Calculated properties

monoclinic ZnGa2Al4 [P21/m]; r²SCAN; mean Bader basin volume (Zn): 17.9 Å³; mean Bader basin volume (Ga): 20.0 Å³; mean Bader basin volume (Al): 14.9 Å³
orthorhombic Nb2V2CoNi [Amm2]; r²SCAN; mean Bader charge (Nb): 0.67 e; mean Bader charge (V): 0.29 e; mean Bader charge (Co): -1.09 e; mean Bader charge (Ni): -0.84 e
Sr3RhAu2 [Pnma]; r²SCAN; nearest neighbours (Rh–Au): 2.69 Å; nearest neighbours (Sr–Rh): 3.03 Å
tetragonal Ta2Si (ditantalum silicide) [I4/mcm]; r²SCAN; electrons per atom (filled shells, Ta 5d): 4.1; band centre from the Fermi level (filled shells, Ta 5d): -2.61 eV; electrons per atom (filled shells, Si 3p): 2.9; band centre from the Fermi level (filled shells, Si 3p): -4.57 eV
tetragonal CePd2Si2 [I4/mmm]; r²SCAN; reflectance (450 nm): 35 %; reflectance (550 nm): 54 %; reflectance (633 nm): 62 %; reflectance (650 nm): 62 %
BaCeO2I [Cmcm]; r2SCAN+U shifted to the HSE06 gap; refractive index at 589 nm (along a): 2.01; refractive index at 589 nm (along b): 1.94; refractive index at 589 nm (along c): 2.03
orthorhombic Zr2Rh5Sb [Pbam]; r²SCAN; electrons per atom (filled shells, Zr 4d): 2.8; band centre from the Fermi level (filled shells, Zr 4d): -3.37 eV; electrons per atom (filled shells, Rh 4d): 8.4; band centre from the Fermi level (filled shells, Rh 4d): -2.88 eV; electrons per atom (filled shells, Sb 5s): 1.4; band centre from the Fermi level (filled shells, Sb 5s): -11.20 eV
rhombohedral Li6SeO6 [R-3]; r2SCAN shifted to the HSE06 gap; refractive index at 589 nm (across c): 1.75; refractive index at 589 nm (along c): 1.78